First-principles data

| formula | space group | case | functional | remark | ΔEb for electron capture, q = +1 (classical, from potential energy curves along the configuration coordinate) [eV] | ΔEb for e⁻ capture (Marcus), initial charge state +1 [eV] |
|---|---|---|---|---|---|---|
| monoclinic HfO2 | P21/c | Te on O's site, on the O site with 3 Hf neighbours at a mean 2.08 Å, net spin 1 μB at charge +1 and 0 μB at charge 0 | r2SCAN meta-GGA | it has rearranged away from the named sites; one charge is never the lowest (negative U); such barriers missed their lab check, and real ones can be far lower | 0.54 | 0.68 |